1. gaseous ZnEt(OH), name: ethyl(hydroxo)zinc: ωB97M-V//ωB97X-D3(BJ) (remark: not checked against measurements) vertical IP 10.01 eV, ionization energy (adiabatic) 9.34 eV